DFT results

- AgScV₂O₇ [C2], electron transport: r2SCAN + spin-orbit coupling Seebeck coefficient at 900 K (doping 1e+18 per cm³) -826 μV/K, Seebeck coefficient at 900 K (doping 1e+19 per cm³) -628 μV/K, Seebeck coefficient at 900 K (doping 1e+20 per cm³) -430 μV/K, Seebeck coefficient at 900 K (doping 1e+21 per cm³) -233 μV/K
- SbAsS₃ [Pnma], electron transport: r2SCAN + spin-orbit coupling Seebeck coefficient at 900 K (doping 1e+18 per cm³) -694 μV/K, Seebeck coefficient at 900 K (doping 1e+19 per cm³) -496 μV/K, Seebeck coefficient at 900 K (doping 1e+20 per cm³) -303 μV/K, Seebeck coefficient at 900 K (doping 1e+21 per cm³) -131 μV/K
- CaYBiSe₄ [P2/m], hole carriers: r2SCAN + spin-orbit coupling Seebeck coefficient at 900 K (doping 1e+18 per cm³) 720 μV/K, Seebeck coefficient at 900 K (doping 1e+19 per cm³) 530 μV/K, Seebeck coefficient at 900 K (doping 1e+20 per cm³) 336 μV/K, Seebeck coefficient at 900 K (doping 1e+21 per cm³) 150 μV/K
- TeO₂ [P-1], hole carriers: r2SCAN + spin-orbit coupling Seebeck coefficient at 900 K (doping 1e+18 per cm³) 782 μV/K, Seebeck coefficient at 900 K (doping 1e+19 per cm³) 583 μV/K, Seebeck coefficient at 900 K (doping 1e+20 per cm³) 384 μV/K, Seebeck coefficient at 900 K (doping 1e+21 per cm³) 182 μV/K